Computed values

| crystal | space group | system | theory | computed band gap [eV] |
|---|---|---|---|---|
| MgCd2Zn3Se6 | #157 | - | HSE06 | 2.34 |
| SnGe5 | #156 | - | PBE | 0.00 |
| MgZnI4 | #10 | atomically thin sheet, layer number N = 1 | HSE06@PBE | 2.94 |
| W3GeSi5 | #42 | - | PBE | 0.00 |